* chalcopyrite AlAgSe2, temperature: 300, grain: 20, mass of: Se, mass: 127.6: Boltzmann equation in r2SCAN+rVV10, with Se's mass set to 127.6 coherence fraction κ_C/(κ_P + κ_C) at 300 K from r2SCAN BTE calculations with one element's mass modified 18.32 %, Γ_4ph/Γ_total of heat-carrying phonons at 300 K (r2SCAN, BTE, mass of one element changed) 36.1 %, phonon mean free path at 50% cumulative lattice thermal conductivity at 300 K (BTE, r2SCAN, one element's mass changed) 4.3 nm, lattice thermal conductivity along the a axis at 300 K from the Boltzmann transport equation in r2SCAN with the atomic mass of one element changed 0.78 W/mK, κ_L along b at 300 K (r2SCAN, phonon BTE, modified mass for one element) 0.78 W/mK, r²SCAN Boltzmann transport lattice thermal conductivity κ_lat along c at 300 K with an artificial mass for one element 0.60 W/mK
* monoclinic ZnGeAsP (Cc, no. 9), temperature: 300, mass of: As, mass: 31.0: Boltzmann equation in r2SCAN, with As's mass set to 31 coherence fraction κ_C/(κ_P + κ_C) at 300 K from r2SCAN BTE calculations with one element's mass modified 0.42 %, Γ_4ph/Γ_total of heat-carrying phonons at 300 K (r2SCAN, BTE, mass of one element changed) 10.4 %, phonon mean free path at 50% cumulative lattice thermal conductivity at 300 K (BTE, r2SCAN, one element's mass changed) 420.9 nm, lattice thermal conductivity along the a axis at 300 K from the Boltzmann transport equation in r2SCAN with the atomic mass of one element changed 33.93 W/mK, κ_L along b at 300 K (r2SCAN, phonon BTE, modified mass for one element) 33.09 W/mK, r²SCAN Boltzmann transport lattice thermal conductivity κ_lat along c at 300 K with an artificial mass for one element 35.14 W/mK
* tetragonal ordered Mg0.25Cd0.5Zn0.25S (I-4, no. 82), temperature: 300, mass of: S, mass: 79.0: Boltzmann equation in r2SCAN+rVV10, with S's mass set to 79 coherence fraction κ_C/(κ_P + κ_C) at 300 K from r2SCAN BTE calculations with one element's mass modified 1.40 %, Γ_4ph/Γ_total of heat-carrying phonons at 300 K (r2SCAN, BTE, mass of one element changed) 15.4 %, phonon mean free path at 50% cumulative lattice thermal conductivity at 300 K (BTE, r2SCAN, one element's mass changed) 130.7 nm, lattice thermal conductivity along the a axis at 300 K from the Boltzmann transport equation in r2SCAN with the atomic mass of one element changed 6.76 W/mK, κ_L along b at 300 K (r2SCAN, phonon BTE, modified mass for one element) 6.76 W/mK, r²SCAN Boltzmann transport lattice thermal conductivity κ_lat along c at 300 K with an artificial mass for one element 6.21 W/mK
* monoclinic ordered Hf0.5Zr0.5Se0.5S2.5 (Pm, no. 6), temperature: 300, mass of: Zr, mass: 178.5: Boltzmann equation in r2SCAN+D4, with Zr's mass set to 178.5 coherence fraction κ_C/(κ_P + κ_C) at 300 K from r2SCAN BTE calculations with one element's mass modified 1.03 %, Γ_4ph/Γ_total of heat-carrying phonons at 300 K (r2SCAN, BTE, mass of one element changed) 7.0 %, phonon mean free path at 50% cumulative lattice thermal conductivity at 300 K (BTE, r2SCAN, one element's mass changed) 79.4 nm, lattice thermal conductivity along the a axis at 300 K from the Boltzmann transport equation in r2SCAN with the atomic mass of one element changed 8.69 W/mK, κ_L along b at 300 K (r2SCAN, phonon BTE, modified mass for one element) 18.37 W/mK, r²SCAN Boltzmann transport lattice thermal conductivity κ_lat along c at 300 K with an artificial mass for one element 1.27 W/mK